Simulation summary

DFT-r2SCAN gives Ba on Zn's site in ZnInGaO4 in R3m a Q_Bader(Ba), q = 0 of 1.51 e.